Calculated properties

Task: estimate the r2SCAN meta-GGA result for Mo₆WNb in P4/mmm.
Answer: volume per atom 15.9 Å³ per atom

Task: estimate the r2SCAN meta-GGA result for W₂AgEuO₈ in C2/m.
Answer: mean Bader effective charge Q_B of Ag 0.76 e, mean Bader effective charge Q_B of Eu 2.22 e, mean Bader effective charge Q_B of W 3.07 e and mean Bader effective charge Q_B of O -1.14 e

Q: What does r2SCAN meta-GGA give for Pd₃Se in Cmcm?
A: The avg. Bader vol. (Pd) is 16.2 Å3 and the avg. Bader vol. (Se) is 15.4 Å3.

Q: What does r2SCAN meta-GGA give for the 237Np Mössbauer spectrum of CsSrNpBr6 in P-31c?
A: The Np isomer shift relative to NpAl₂ is 29 mm/s.

Q: What does r2SCAN meta-GGA give for AgTa3S6 in P63/mcm?
A: The optical dielectric constant (real part, 633 nm) is 8.5 and the optical dielectric constant (imaginary part, 633 nm) is 1.5.

Task: estimate the r2SCAN meta-GGA result for Sn-119 Mossbauer data on SnZn₃Ba₂Ge₄ in P4̄m2.
Answer: isomer shift (IS) at the Sn site relative to CaSnO₃ or SnO₂ 2.37 mm/s, Sn quadrupole splitting 1.17 mm/s, principal component of the electric field gradient at the tin site -14.1 ×10²¹ V/m² and tin electric field gradient (EFG) asymmetry parameter 0.00

Task: estimate the r2SCAN meta-GGA result for Al₃PdHf₂ in P6₃/mmc.
Answer: DOS at the Fermi level (SOC included) 0.62 per eV per atom

Q: What does r2SCAN meta-GGA give for PdIr₂V in Amm2?
A: The V–Ir nearest-neighbor distance is 2.64 Å and the Pd–Pd nearest-neighbor distance is 2.67 Å.

Task: estimate the HSE06 hybrid DFT result for WNb₄Se₁₀ in R3m.
Answer: theoretical band gap 0.00 eV

Q: What does r2SCAN+rVV10 give for BiZr in P4/nmm?
A: The avg. Bader vol. (Zr) is 18.1 Å3 and the avg. Bader vol. (Bi) is 32.7 Å3.

Q: What does r2SCAN meta-GGA give for OsGd₂LiO₆ in P2₁/c?
A: The effective electron mass along c* is 9.7 mₑ, the effective mass of electrons along the crystallographic b axis is 13 mₑ and the m_e* along a is 19 mₑ.

Task: estimate the HSE06 hybrid DFT result for low clinoferrosilite (FeSiO₃).
Answer: theoretical band gap 3.25 eV

Task: estimate the r2SCAN meta-GGA result for Rh2AgB in P-3m1.
Answer: unscreened plasma energy of the conduction electrons 5.84 eV, lowest unscreened intraband plasma energy over electric-field directions 5.71 eV, ħω of the lowest plasmon 22.67 eV, plasmonic FOM (−Re ε/Im ε) at 633 nm 0.53, solar-weighted absorptance of an optically thick sample 37 % and visible transmittance T_vis at a film thickness of 10 nm 37 %

Q: What does r2SCAN+rVV10 give for Tl5SbS4Cl2 in Amm2?
A: The ΔE_f is -0.62 eV atom⁻¹.

Task: estimate the r2SCAN meta-GGA result for Rh₂MnCa₂ in Immm.
Answer: modulus of elasticity in shear 32.4 GPa, tensile modulus 85.5 GPa, ν 0.32, calculated density 5.49 g/cm3, bulk modulus −V(∂P/∂V) 76.7 GPa and A^U 0.35

Q: What does r2SCAN meta-GGA give for PuBa₂TlF₈ in I4̄m2?
A: The ΔE_f is -3.78 eV atom⁻¹.

Task: estimate the r2SCAN meta-GGA result for Ni₆As in P4/mmm.
Answer: partial DOS of Ni 3d states at E_F per eV and Ni atom 1.31, partial DOS of As 4s states at E_F per eV and As atom 0.047 and partial DOS of As 4p states at E_F per eV and As atom 0.27

Task: estimate the r2SCAN meta-GGA result for IrNi₄Zr in F4̄3m.
Answer: optical dielectric constant (real part, 633 nm) -1.1 and optical dielectric constant (imaginary part, 633 nm) 24

Q: What does r2SCAN meta-GGA give for NbHf₂B₂ in P4/mbm?
A: The modulus of elasticity in shear is 122 GPa, the tensile modulus is 302 GPa, the ν is 0.23, the calculated density is 11.3 g/cm3, the bulk modulus −V(∂P/∂V) is 189 GPa and the A^U is 0.06.

Q: What does HSE06 hybrid DFT give for Fe₂Tl₃Cl₉ in P3̄m1?
A: The largest magnitude of the magnetisation integrated over one Fe-centred atomic sphere is 4.01 μB and the largest magnitude of the magnetisation integrated over one Cl-centred atomic sphere is 0.14 μB.

Task: estimate the r2SCAN meta-GGA result for Al₂Au₈Cu₃ in C2/m.
Answer: unscreened plasma energy of the conduction electrons 4.74 eV, lowest unscreened intraband plasma energy over electric-field directions 4.36 eV, plasmonic FOM (−Re ε/Im ε) at 633 nm 0.74, solar-weighted absorptance of an optically thick sample 30 %, visible transmittance T_vis at a film thickness of 10 nm 29 % and width of the photon-energy range with hyperbolic dispersion 0.00 eV

Task: estimate the r2SCAN meta-GGA result for MgAgF₆ in P1̄.
Answer: largest local spin moment inside an integration sphere 0.41 μB

Task: estimate the HSE06 hybrid DFT result for Rb2BiTeO6 in R-3m.
Answer: theoretical E_g (with SOC) 0.00 eV

Q: What does r2SCAN+rVV10 shifted to the HSE06 gap give for BiN₃O₉ in P2₁/c?
A: The refractive index at 589 nm in a direction 37° from the a axis is 1.80, the refractive index at 589 nm for light polarized along b is 1.83 and the n (λ = 589 nm, E at 40° to c) is 1.91.

Q: What does r2SCAN meta-GGA give for Cu₃Pt₄Ir in I4/mmm?
A: The optical dielectric constant (real part, 633 nm) is -18 and the optical dielectric constant (imaginary part, 633 nm) is 27.

Task: estimate the r2SCAN+rVV10 result for Sb₂O₂S in P2₁/m.
Answer: ΔE_f -0.96 eV atom⁻¹

Q: What does HSE06 hybrid DFT give for PuNaRb₂O₄ in P2/m?
A: The theoretical E_g (direct) is 3.08 eV.

Task: estimate the r2SCAN+rVV10 result for SnLa₂Cl₂ in P3̄m1.
Answer: number of electrons in occupied 5d states per La atom 1.7, occupied La 5d band centre relative to the VBM -2.55 eV, number of electrons in occupied 4f states per La atom 0.2, occupied La 4f band centre relative to the VBM -1.68 eV, number of electrons in occupied 5s states per Sn atom 1.4 and occupied Sn 5s band centre relative to the VBM -6.23 eV

Task: estimate the r2SCAN+rVV10 result for BiCe₃Rb₄S₈ in R3̄m.
Answer: number of electrons in occupied 4p states per Rb atom 6.0, occupied Rb 4p band centre relative to the VBM -11.86 eV, number of electrons in occupied 5d states per Ce atom 1.7, number of electrons in occupied 4f states per Ce atom 1.2, occupied Ce 4f band centre relative to the VBM -0.31 eV and number of electrons in occupied 6s states per Bi atom 2.0

Q: What does r2SCAN meta-GGA give for TiZnInGa in Pmmm?
A: The partial DOS of Ti 3d states at E_F per eV and Ti atom is 0.82, the partial DOS of Zn 3d states at E_F per eV and Zn atom is 0.008, the partial DOS of In 5s states at E_F per eV and In atom is 0.010, the partial DOS of In 5p states at E_F per eV and In atom is 0.12, the partial DOS of Ga 4s states at E_F per eV and Ga atom is 0.013 and the partial DOS of Ga 4p states at E_F per eV and Ga atom is 0.11.

Q: What does r2SCAN meta-GGA give for Rh₂Ca in Fd3̄m?
A: The intensity reflection coefficient at 450 nm is 62 %, the intensity reflection coefficient at 550 nm is 68 %, the intensity reflection coefficient at 633 nm is 73 % and the intensity reflection coefficient at 650 nm is 74 %.

Task: estimate the r2SCAN meta-GGA result for SnCoLa₂Ca in P4/mmm.
Answer: volume per atom 28.7 Å³ per atom